DFT results

crystal & space group & case & method & remark & result & experimental value \\
\hline
Sc2AlN3 & No. 15 & (010) slab, film thickness 13.9 Å & DFT (PBEsol) & - & IP 3.94 eV & - \\
HfSn2Se6 & No. 12 & sheet, 2L & r2SCAN+rVV10 & - & IP 6.16 eV & - \\
AlN & No. 216 & (110) slab, film thickness 4.6 Å & DFT (PBEsol) & - & IP 5.24 eV & AlN (P63mc): ionisation energy 9.5 eV (air-exposed epitaxial film, unchanged after sputter and anneal, synchrotron ARUPS) \\
zinc-blende Si0.5Ge0.5 & No. 216 & (110) slab, H-terminated 7.8 Å slab & DFT (PBEsol) & - & IP 4.54 eV & - \\
LiBaGaP2 & No. 119 & (100) slab, film thickness 7.9 Å & HSE06@PBE & - & IP 4.23 eV & - \\
ordered In0.2Ga0.4Al0.4As & No. 8 & sulfur dopant on an arsenic site (SAs) (next to 3 Ga and 1 In), 1 of 15 replaced & PET-OMat-S (machine-learned potential) & - & substitutional energy -0.06 eV & - \\
1T-TiS2 & - & phosphorus dopant on a sulfur site (PS), +1.5% biaxial strain in the (0001) plane, 1/18 doping & PBE+D3(BJ) & - & substitutional energy 2.00 eV & - \\
ordered In0.5Al0.5N & No. 156 & (11-20) slab, film thickness 8.3 Å & DFT (PBEsol) & - & theoretical energy gap 0.87 eV & In0.5Al0.5N (alloy, wurtzite, P63mc): optical gap 2.56 eV (film, sputtered on sapphire, degenerate n-type 10^20-10^21 cm-3, Burstein-Moss shifted) \\
CSi3 & No. 160 & (11-20) slab, film thickness 8.3 Å & WC & doubtful: it includes the strain energy of another functional's geometry & surface energy σ 1.08 J/m2 & - \\
SnSi5C6 & No. 8 & antimony dopant on a silicon site (SbSi) (site 1 of 5), 1 of 10 replaced & DFT (r2SCAN) & - & length of lattice vector a 16.63 Å; length of lattice vector b 3.193 Å; lattice constant c 5.564 Å; mean dopant-site bond length (CN = 4) 2.082 Å; change in cell volume per atom 3.672 % & - \\
ZrS2 & - & Se substituting for S in a sheet, 1 in 24 & DFT (PBEsol) & - & electron affinity (EA) 5.35 eV & - \\
alpha-ZrSi & - & (001) slab, film thickness 7.9 Å & PET-MAD-S 1.6 (machine-learned potential) & - & surface energy σ 2.34 J/m2 & - \\